Computed values

clean molybdenum (110) surface, reaction Mo(PhEt)2 → C16H19Mo* + H* (by C-H scission; Mo(PhEt)2 = bis(ethylbenzene)molybdenum) at a full inhibitor layer of acetic acid (bound by AcOH → C2H3O* + O* + ½ H2; 3.9 per nm²), less one molecule per cell,, 1.54 nm² cell / r²SCAN+rVV10 (remark: an unconfirmed saddle; the inhibitors move aside, over an unknown barrier) / net Bader charge of the reacting Mo atom at the TS: 0.51 e / net Bader charge of the reacting C atom at the TS: -0.38 e / net Bader charge of the reacting H atom at the TS: -0.20 e